Calculated properties

Q: What does HSE06 on r²SCAN geometries give for an In atom (bonded to 5 O; to 6 O without the defect; 2.58 Å from the defect) at an O vacancy holding one H (charge +1; as H on metal; the missing O was bonded to 2 In, 1 Ga and 1 Zn; nearest metals Ga at 1.6 Å, Zn at 2.0 Å, In at 2.2 Å, In at 2.6 Å and Zn at 3.3 Å) in InGaZnO4 (amorphous, quench rate = 3 K/ps) (remark: such values missed their lab check, which had only other elements; a learned potential made the glass)?
A: The ¹¹⁵In nuclear quadrupole coupling constant (C_Q) is -279 MHz.